Within optB88-vdW//rev-vdW-DF2, the reaction NH3* + O* → NH2* + OH* on Ir(111) precovered with 6.8 CN per nm² (simulation cell of 1.03 nm² in the surface plane) (remark: the same calculation in rev-vdW-DF2 missed its lab check on clean surfaces' barriers; the layer rearranges into a higher form than its reference, and a lower one may exist; the search may have missed a lower arrangement of the layer) is found to have an E<sub>a</sub> relative to separately adsorbed reactants of 1.50 eV, a reverse reaction barrier with respect to separately adsorbed products of 0.50 eV and a transition-state destabilisation relative to the clean surface, both energies referenced to the gas (positive = less stable) of 0.16 eV.
the reaction MoCp2Cl2* + O* → Mo(cyclo[CCHCHCHCH])CpCl2* + OH* on Mo(110) precovered with 9.1 O per nm² (simulation cell of 1.75 nm² in the surface plane) was studied in rev-vdW-DF2 (remark: this method missed its lab check on clean surfaces' barriers; the barrier may be far too high, as the path may not begin at the reactant's lowest pose), where its E<sub>a</sub> relative to separately adsorbed reactants equals 1.65 eV.
Within RPBE//rev-vdW-DF2, SiCl* + H* → HCl* + Si* on Rh(100) (remark: the path's real top is probably higher; probably too high; only an estimate, as no saddle converged; a reactant or product has no intact minimum) is found to have an E<sub>a</sub> relative to separately adsorbed reactants of 1.52 eV.
the reaction Ru(Me-amd)2(CO)2* + O* → Ru(CH3NC(CH3)NCH2)(Me-amd)(CO)2* + OH* on Ru(0001) precovered with 7.5 O per nm² (1.59 nm² cell, Me-amd: N,N'-dimethylacetamidinate) was studied in r²SCAN+rVV10//rev-vdW-DF2 (remark: the same calculation in rev-vdW-DF2 missed its lab check on clean surfaces' barriers), where its E<sub>a</sub> relative to separately adsorbed reactants equals 1.64 eV.